Calculated properties

gas-phase dissociative electron attachment e⁻ + SbH2(NHMe) → SbH(NHMe)⁻ + H
functional: r2SCAN-D4//ωB97X-D3(BJ)
remark: not checked against measurements
reaction threshold energy from thermochemistry at 0 K: 1.59 eV

gas-phase dissociative ionization e⁻ + SnMe2(tBu) → SnMe(tBu)⁺ + CH3 + 2 e⁻
functional: B2GP-PLYP-D3(BJ)//ωB97X-D3(BJ)
remark: not checked against measurements
reaction threshold energy from thermochemistry at 0 K: 8.78 eV

gas-phase ion-pair formation e⁻ + SiH3(OPh) → SiH3⁺ + OPh⁻ + e⁻
functional: CCSD(T)//ωB97X-D3(BJ)
remark: not checked against measurements
reaction threshold energy from thermochemistry at 0 K: 9.81 eV

dissociative ionization of gas-phase MoBr2(CO)4 by electron impact to give MoBr(CO)4⁺ + Br + 2e⁻
functional: ωB97M-V//ωB97X-D3(BJ)
remark: not checked against measurements; a ground state's spin is unsure
reaction threshold energy from thermochemistry at 0 K: 10.56 eV

gas-phase DEA channel Rh(PF3)3 + e⁻ → Rh(PF3)2 + PF3⁻
functional: PBE0-D3(BJ)//ωB97X-D3(BJ)
remark: not checked against measurements
reaction threshold energy from thermochemistry at 0 K: 1.61 eV

the gas-phase dissociative electron attachment e⁻ + Nb(NH2)2 → Nb(NH2) + NH2⁻
functional: PBE0-D3(BJ)//ωB97X-D3(BJ)
remark: not checked against measurements
reaction threshold energy from thermochemistry at 0 K: 3.33 eV

the gas-phase dissociative electron attachment e⁻ + RuH2(CO)2 → RuH2(CO)⁻ + CO
functional: PBE0-D3(BJ)//ωB97X-D3(BJ)
remark: not checked against measurements
reaction threshold energy from thermochemistry at 0 K: 0.80 eV

ion-pair production in the gas phase (e + CFCl2I → CCl2I⁺ + F⁻ + e)
functional: r2SCAN-D4//ωB97X-D3(BJ)
remark: not checked against measurements
reaction threshold energy from thermochemistry at 0 K: 8.78 eV

the gas-phase dissociative electron attachment e⁻ + SiPhCl3 → SiPhCl2 + Cl⁻
functional: PBE0-D3(BJ)//ωB97X-D3(BJ)
remark: not checked against measurements
reaction threshold energy from thermochemistry at 0 K: 1.10 eV

gas-phase ion-pair formation e⁻ + TiMeCl3 → TiMeCl2⁺ + Cl⁻ + e⁻
functional: CCSD(T)//ωB97X-D3(BJ)
remark: not checked against measurements; some of this molecule's thresholds have a large triples correction
reaction threshold energy from thermochemistry at 0 K: 8.99 eV

gas-phase reaction e + TaH2Cl2 → TaH2Cl + Cl⁺ + 2e
functional: CCSD(T)//ωB97X-D3(BJ)
remark: not checked against measurements
reaction threshold energy from thermochemistry at 0 K: 17.92 eV

the gas-phase dissociative electron attachment e⁻ + ZrH4 → ZrH3⁻ + H
functional: ωB97M-V//ωB97X-D3(BJ)
remark: not checked against measurements; a ground state's spin is unsure
reaction threshold energy from thermochemistry at 0 K: 2.35 eV